DFT results

Formula & Symmetry & Theory & Remark & Direct optical absorption onset E$_{onset}$ at 1 μm⁻¹ [eV] & Theoretical energy difference ΔE (absorption onset minus band gap) [eV] & Direct optical absorption onset E$_{onset}$ at 10 μm⁻¹ [eV] & Absorption coefficient at 589 nm from direct transitions [per μm] & Ideal solar conversion efficiency of a 0.5 micron thick PV cell without phonon-assisted absorption [%] \\
\hline
RbEuMo2O8 & P4/nnc & r2SCAN shifted to the HSE06 gap & - & 3.13 & 0.03 & 3.32 & 0.00 & 3.1 \\
orthorhombic LiBaErS$_{3}$ (lithium barium erbium sulfide) & Cmcm & r2SCAN shifted to the HSE06 gap & 4f levels left out & 3.27 & 0.54 & 4.37 & 0.00 & 2.2 \\
PbHg2ZnF8 & P2/m & r2SCAN shifted to the HSE06 gap & - & 4.43 & 0.83 & 4.58 & 0.00 & 0.0 \\
monoclinic KBBr$_{3}$ & P2$_{1}$/c & r2SCAN+rVV10 shifted to the HSE06 gap & - & 5.70 & 0.15 & 5.86 & 0.00 & 0.0 \\
triclinic C$_{12}$H$_{28}$O$_{4}$P$_{2}$S$_{4}$ & P-1 & r2SCAN+rVV10 shifted to the HSE06 gap & - & 4.56 & 0.34 & 4.58 & 0.00 & 0.0 \\
triclinic BaPu$_{2}$F$_{8}$ (barium plutonium fluoride) & P-1 & r2SCAN shifted to the HSE06 gap & - & 3.57 & 0.01 & 3.59 & 0.00 & 0.9 \\
monoclinic RbCrH$_{2}$F$_{6}$ & C2/c & r2SCAN+U+rVV10 shifted to the HSE06 gap & - & 5.72 & 0.34 & 8.29 & 0.00 & 0.0 \\
orthorhombic iodine(VII) fluoride & Aea2 & r2SCAN+rVV10 shifted to the HSE06 gap & - & 4.86 & 0.62 & 5.58 & 0.00 & 0.0 \\
tetragonal Li$_{2}$BaBr$_{4}$ (lithium barium bromide) & I-42d & r2SCAN+rVV10 shifted to the HSE06 gap & - & 5.87 & 0.10 & 6.58 & 0.00 & 0.0 \\
C10H18O5 & C2 & r2SCAN+rVV10 shifted to the HSE06 gap & - & 7.28 & 0.57 & 7.99 & 0.00 & 0.0 \\
monoclinic CsAgLaBr$_{5}$ (cesium silver lanthanum bromide) & C2/c & r2SCAN+rVV10 shifted to the HSE06 gap & - & 4.40 & 0.10 & 4.67 & 0.00 & 0.0 \\
monoclinic C$_{3}$H$_{6}$O$_{2}$ & P2$_{1}$/c & r2SCAN+rVV10 shifted to the HSE06 gap & - & 7.00 & 0.21 & 8.15 & 0.00 & 0.0 \\
orthorhombic K$_{2}$ZnSi$_{2}$O$_{6}$ & C222$_{1}$ & r2SCAN shifted to the HSE06 gap & - & 5.98 & 0.08 & 7.39 & 0.00 & 0.0 \\
monoclinic GdInCl$_{6}$ (gadolinium indium chloride) & C2 & r2SCAN+rVV10 shifted to the HSE06 gap & - & 5.02 & 0.12 & 5.27 & 0.00 & 0.0 \\
trigonal CsSrYBr$_{6}$ (cesium strontium yttrium bromide) & P-31c & r2SCAN+rVV10 shifted to the HSE06 gap & - & 5.93 & 0.01 & 5.99 & 0.00 & 0.0 \\
TbScS3 & Pnma & r2SCAN shifted to the HSE06 gap & 4f levels left out & 3.08 & 0.32 & 3.32 & 0.00 & 3.7 \\